Computed values

Crystal	Symmetry	Case	Functional	Coherence fraction κC/(κP + κC) at 300 K from r2SCAN BTE calculations with one element's mass modified [%]	r2SCAN BTE 4ph share of heat-carrying phonon scattering at T = 300 K with mass substitution on one element [%]	Mean free path above which phonons carry half of the heat at 300 K (Boltzmann transport equation, r²SCAN, altered mass for one element) [nm]	a-axis lattice thermal conductivity κ_lat at 300 K with mass substitution on one element (r2SCAN, phonon BTE) [W/m·K]	κl,b (300 K, BTE, r2SCAN, mass substitution on one element) [W/m·K]	c-axis lattice thermal conductivity at 300 K from the Boltzmann transport equation in r2SCAN with the atomic mass of one element altered [W/m·K]
rhombohedral CeThO4	R-3m, #166	temperature: 300, mass of: Th, mass: 140.1	Boltzmann equation in r2SCAN, with Th's mass set to 140.1	5.35	4.3	19.6	9.84	9.84	10.35
orthorhombic RbB2AsO6	Pna21, #33	temperature: 300, mass of: As, mass: 31.0	Boltzmann equation in r2SCAN, with As's mass set to 31	27.95	20.1	2.1	1.37	0.31	2.29
triclinic Ba4ZrN4	P-1, #2	temperature: 300, mass of: N, mass: 127.6	Boltzmann equation in r2SCAN, with N's mass set to 127.6	51.99	21.5	1.8	0.63	0.55	0.61
orthorhombic Be3WN4	Pmn21, #31	temperature: 300, mass of: Be, mass: 65.4	Boltzmann equation in r2SCAN, with Be's mass set to 65.4	1.23	6.1	77.8	23.03	21.35	22.67
LuHO	Pnma	temperature: 300, grain: 20, mass of: O, mass: 8.0	Boltzmann equation in r2SCAN, with O's mass set to 8	2.00	7.0	54.4	15.02	14.28	11.65
LuAlTeO6	P312	temperature: 300, mass of: Lu, mass: 87.6	Boltzmann equation in r2SCAN, with Lu's mass set to 87.6	1.15	2.5	53.7	15.26	15.26	12.09
ZnBeO2	I-42d	temperature: 300, mass of: Be, mass: 65.4	Boltzmann equation in r2SCAN, with Be's mass set to 65.4	1.35	4.4	131.0	31.52	31.52	25.98
InAl(BO3)2	R-3	temperature: 300, mass of: Al, mass: 114.8	Boltzmann equation in r2SCAN, with Al's mass set to 114.8	1.41	3.1	77.3	18.29	18.29	16.71
hexagonal LiVMo2Se6	P63/mcm, #193	temperature: 300, mass of: Li, mass: 1.0	Boltzmann equation in r2SCAN, with Li's mass set to 1	0.92	4.0	120.3	35.28	35.28	2.28
cubic Au3NbTe4	P-43m, #215	temperature: 300, mass of: Nb, mass: 180.9	Boltzmann equation in r2SCAN+rVV10, with Nb's mass set to 180.9	1.75	19.8	145.8	2.47	2.47	2.47
spinel MgRh2O4	Fd-3m	temperature: 300, mass of: Rh, mass: 58.9	Boltzmann equation in r2SCAN, with Rh's mass set to 58.9	1.22	2.9	147.8	59.43	59.43	59.43
trigonal CsNaSn2Sb2	P3m1, #156	temperature: 300, mass of: Cs, mass: 39.1	Boltzmann equation in r2SCAN+rVV10, with Cs's mass set to 39.1	9.48	15.9	19.5	1.38	1.38	0.79
tetragonal MgHgTe2	I-42d, #122	temperature: 300, mass of: Hg, mass: 107.9	Boltzmann equation in r2SCAN+rVV10, with Hg's mass set to 107.9	9.00	37.0	33.1	1.00	1.00	0.97
pyrochlore Pr2Sn2O7	-	temperature: 300, mass of: Sn, mass: 195.1	Boltzmann equation in r2SCAN+rVV10, with Sn's mass set to 195.1	6.00	6.0	81.4	7.43	7.43	7.43
tetragonal Cs4HgGa12Sb6P4	I-42m, #121	temperature: 300, mass of: Cs, mass: 69.0	Boltzmann equation in r2SCAN, with Cs's mass set to 69	7.02	8.3	91.6	2.30	2.30	2.13
stannite-type Cu2ZnSiTe4	-	temperature: 300, mass of: Cu, mass: 107.9	Boltzmann equation in r2SCAN, with Cu's mass set to 107.9	1.28	11.4	158.3	6.21	6.21	4.75
tetragonal NaGaTe2	I4/mcm, #140	temperature: 300, mass of: Na, mass: 108.0	Boltzmann equation in r2SCAN+rVV10, with Na's mass set to 108	11.67	32.2	4.0	0.36	0.36	1.49
tetragonal LiZnGaGeP2S2	P-421m, #113	temperature: 300, mass of: Ga, mass: 115.0	Boltzmann equation in r2SCAN, with Ga's mass set to 115	1.02	9.0	164.2	19.70	19.70	5.48
orthorhombic ZnGeN2	Pmc21, #26	temperature: 300, grain: 20, mass of: Ge, mass: 118.7	Boltzmann equation in r2SCAN, with Ge's mass set to 118.7	0.00	4.0	365.4	86.90	59.86	77.94
Sn3Ge4Si	P-43m	temperature: 300, mass of: Si, mass: 118.7	Boltzmann equation in r2SCAN+rVV10, with Si's mass set to 118.7	0.71	12.1	336.7	32.04	32.04	32.04
vaterite LuBO3	C2/c, #15	temperature: 300, mass of: Lu, mass: 45.0	Boltzmann equation in r2SCAN, with Lu's mass set to 45	11.84	6.1	51.5	6.02	5.65	7.40
monoclinic LiNbMoS4	P2/m, #10	temperature: 300, mass of: Li, mass: 1.0	Boltzmann equation in r2SCAN+rVV10, with Li's mass set to 1	0.44	2.4	102.7	45.96	49.45	4.07
monoclinic GePN3	Cc, #9	temperature: 300, mass of: Ge, mass: 28.0	Boltzmann equation in r2SCAN, with Ge's mass set to 28	0.23	5.9	279.3	52.92	64.06	73.03
tetragonal Ag2CdSiTe4	I-4, #82	temperature: 300, mass of: Cd, mass: 200.6	Boltzmann equation in r2SCAN, with Cd's mass set to 200.6	8.76	27.4	69.6	0.95	0.95	1.01
cubic AlB3N4	P-43m, #215	temperature: 300, mass of: Al, mass: 10.8	Boltzmann equation in r2SCAN, with Al's mass set to 10.8	0.68	1.8	96.6	147.74	147.74	147.74
cubic PtSiS	P213, #198	temperature: 300, mass of: Pt, mass: 58.7	Boltzmann equation in r2SCAN+rVV10, with Pt's mass set to 58.7	0.29	2.5	112.9	42.20	42.20	42.20
chalcopyrite-type ZnSiP2	-	temperature: 300, grain: 20, mass of: Zn, mass: 28.0	Boltzmann equation in r2SCAN, with Zn's mass set to 28	0.58	5.9	283.0	48.59	48.59	50.16
rhombohedral CaPb2SnTe4	R-3m, #166	temperature: 300, mass of: Ca, mass: 72.6	Boltzmann equation in r2SCAN, with Ca's mass set to 72.6	37.72	19.2	4.8	0.75	0.75	0.65
tetragonal ZnB2S4	I-4, #82	temperature: 300, mass of: Zn, mass: 9.0	Boltzmann equation in r2SCAN, with Zn's mass set to 9	0.28	2.7	131.8	33.85	33.85	43.43
orthorhombic B6TeO12	Pnnm, #58	temperature: 300, mass of: B, mass: 27.0	Boltzmann equation in r2SCAN, with B's mass set to 27	1.10	2.3	161.8	26.61	35.47	28.13
rhombohedral MgZr(BO3)2	R-3, #148	temperature: 300, mass of: Zr, mass: 24.3	Boltzmann equation in r2SCAN, with Zr's mass set to 24.3	2.66	5.6	25.2	15.02	15.02	11.89
tetragonal RhTaO4	I41md, #109	temperature: 300, mass of: Rh, mass: 27.0	Boltzmann equation in r2SCAN, with Rh's mass set to 27	2.58	5.2	122.9	14.89	14.89	15.01